Task: estimate the r2SCAN on r2SCAN+rVV10 geometries result for a surface Ti atom (bonded to 5 N, and to S of the adsorbate; level with the adsorbate-free surface's top heavy atom) beside reacted SOCl2 (split into OS (on Ti) and 2 × Cl (on Ti)) on clean TiN(100) (adsorbate coverage of 0.86 per nm²) (remark: other products may be lower).
Answer: Q_Bader of Ti (ground state) 1.88 e and Bader charge on Ti in the core-hole state, including the charge of the hole 1.51 e